Crystal  Case  Theory  Remark  Thermodynamic energy threshold E_thr at 0 K [eV]
the gas-phase ion-pair formation e⁻ + CoH(chd) → CoH⁻ + chd⁺ + e⁻  chd: 1,3-cyclohexadiene  ωB97M-V//ωB97X-D3(BJ)  not checked against measurements; a ground state's spin is unsure  8.93
gas-phase dissociative electron attachment e⁻ + SiEtF → SiEt⁻ + F  -  r²SCAN-D4//ωB97X-D3(BJ)  not checked against measurements  5.12
gas-phase dissociative ionization e⁻ + InMe2(CH2tBu) → InMe2⁺ + CH2tBu + 2 e⁻  -  ωB97M-V//ωB97X-D3(BJ)  not checked against measurements  8.47
the gas-phase dissociative electron attachment e⁻ + Ti(OMe)4 → Ti(OMe)3⁻ + OCH3  -  B2GP-PLYP-D3(BJ)//ωB97X-D3(BJ)  not checked against measurements  4.15